Simulation summary

ωB97M-V/SMD//B3LYP-D4 with no outer waters gives [Cu(C3H2O4)2(H2O)]2- in aqueous media (square pyramidal, doublet, ligand bound by 4 carboxyl O; ligand, in any protonation state: malonate) a lowest Wiberg bond order from Cu to the ligand's carboxyl O of 0.21, a highest Wiberg bond order from Cu to the ligand's carboxyl O of 0.22 and a Wiberg bond order from Cu to water of 0.05. B3LYP-D4/C-PCM gives Si–N bond scission by N(CH3)4⁺/OH⁻ in water for the Si(OH)3-NHSiH3 cluster model of silicon nitride (explicit solvation by 3 extra waters, 1 molar etchant in preassociated form, associative channel) (remark: this method missed its lab check; ωB97M-V's Si-N barriers are far below those from measured etch rates) a Gibbs energy rise at 25 °C (between the two points that set ωB97M-V's barrier) of 82.2 kJ/mol.